{"compound": "gaseous BMe2(OH)", "system": "name: hydroxydimethylborane", "method": "G0W0@ωB97X-D3(BJ)//ωB97X-D3(BJ)", "remark": "not checked against measurements", "ionisation energy of occupied level 9, counted from the highest, degenerate levels grouped [eV]": 22.3, "ionisation energy of occupied level 10, counted from the highest, degenerate levels grouped [eV]": 23.1, "ionisation energy of occupied level 11, counted from the highest, degenerate levels grouped [eV]": 32.0}